formula & case & method & remark & result \\
\hline
aqueous conversion of [Ni(C3H2O4)2(H2O)2]²⁻ (octahedral, triplet, ligand bound by 4 carboxyl O) to [Ni(C3H2O4)2]²⁻ (square planar, singlet, ligand bound by 4 carboxyl O) & balanced by liquid water; ligand, in any protonation state: malonate & LC-ωPBE-D3(BJ)/SMD//B3LYP-D4 with no outer waters & not checked against measurements & ΔG° at 25 °C 38.9 kJ mol⁻¹ \\
gas-phase reaction [InCl2(NEtMe)]2 → 2 InCl2(NEtMe) & - & a collision-limit estimate on ωB97M-V//PBE0-D3(BJ) & not checked against measurements & log10 of an upper bound on the high-pressure rate constant in s⁻¹ at 200 °C -6.7; log10 of an upper bound on the high-pressure rate constant in s⁻¹ at 300 °C -2.0; log10 of an upper bound on the high-pressure rate constant in s⁻¹ at 400 °C 1.4 \\
clean W(110) surface & reaction Hf(NMe2)4 → C8H23HfN4* + H* (by C-H scission; Hf(NMe2)4 = tetrakis(dimethylamido)hafnium) at a full inhibitor layer of iodoethane (bound by EtI → C2H4* + I* + ½ H2; 2.7 per nm²), less one molecule per cell,, 1.48 nm² surface unit cell, gas-phase pressure of 10 Pa & transition-state theory on r2SCAN+rVV10 & not checked against measurements; assumes that the H is carried off; the inhibitors move aside, over an unknown barrier; the reference layer relaxed to a lower form; with estimated vibrations & log10(net TOF / s⁻¹) at 150 °C, without competing reactions -1.7; log10(net TOF / s⁻¹) at 250 °C, without competing reactions -2.7; log10(net TOF / s⁻¹) at 350 °C, without competing reactions -3.3 \\
an extra F atom in amorphous WSi2 & in one cell, at the most stable site, with nearby atoms Si 1.73, Si 2.36, Si 2.45 Å away, without zero-point energy & RPBE on rescaled r2SCAN geometries & not checked against measurements; a learned potential made the glass & solution energy per atom at the most stable site relative to F$_{2}$ gas -2.21 eV \\